Computed values

r2SCAN+D3(BJ) predicts that C₁₈H₁₀Cl₂As₂ [No. 14] has an E_form of 0.02 eV/atom.

PET-OMat-S (machine-learned potential) gives B2 neptunium monoarsenide an E_form of -0.55 eV/atom.

DFT-PBEsol gives Sn₄ZnSe₂Te₃ [No. 160] an E_form of -0.31 eV/atom.

rev-vdW-DF2 gives Ag₉Au [No. 47] (remark: doubtful: it includes the strain energy of another functional's geometry) an E_form of -0.01 eV/atom.